Computed values

Compound	Symmetry	Method	Mean atomic volume [Å^3/atom]
AgInAl₃	I4mm	DFT (PBEsol)	19.3
W₂AlNi	Pmm2	optB86b-vdW	14.3
Y₂OsAgC	P4/mmm	MS-PBEl	19.4
BiSc₃In₂N₆	P3m1	DFT (PBEsol)	12.4